Computed values

r2SCAN+rVV10 gives YMnIr in #62 a net magnetic moment of 0.0 μB per atom.